{"formula": "B4 zinc oxide", "case": "N–F defect pair (N_O–F_O), charge +1, spin 1/2, about Cs symmetry, nucleus: Zn with 3 O at 1.95 to 1.97 Å and 1 N at 2.03 Å, 2.03 Å from the atom with the most spin, mean of 2 alike", "xc": "DD-PBE0 on HSE06 geometries", "eQV_zz/h (⁶⁷Zn) [MHz]": 14.0, "Voronoi atomic spin population ρ [electrons]": 0.054}
{"formula": "InGaZnO4 (IGZO)", "sg": "P2/m, #10", "case": "N–Ga defect pair (N_O–Ga_Zn), Ga and Zn ordered in rows, charge +1, spin 1/2, on the O site with 2 Ga and 2 Zn at a mean 2.03 Å, about Cs symmetry, nucleus: Zn with 4 O at 1.93 to 2.02 Å, 2.55 Å from the atom with the most spin", "xc": "DD-PBE0 on HSE06 geometries", "eQV_zz/h (⁶⁷Zn) [MHz]": 8.52, "Voronoi atomic spin population ρ [electrons]": 0.015}
{"formula": "diamond cubic silicon", "case": "O–Zn defect pair (O_i–Zn_Si), charge -1, spin 1/2, about Cs symmetry, nucleus: Zn with 4 Si at 2.34 to 2.48 Å, part of the defect, 2.48 Å from the atom with the most spin", "xc": "HSE06", "eQV_zz/h (⁶⁷Zn) [MHz]": 41.8, "asymmetry parameter η": 0.19, "Voronoi atomic spin population ρ [electrons]": 0.145, "net s-electron spin within the atom's projector augmented-wave sphere [electrons]": -0.001, "local p-channel spin population (PAW-sphere projection) [electrons]": 0.065, "d-projected spin magnetization within the atom's PAW sphere [electrons]": 0.013}